Simulation summary

* O vacancy with 2 added H atoms near the amorphous Al2O3/amorphous SiO2 interface, 0.6 Å deep in a-Al2O3, measured from interface 1: HSE (remark: one site in one model; includes a wider rearrangement of the stack; this method missed its lab check) transition level above valence band of amorphous Al2O3 (+2/0) 3.10 eV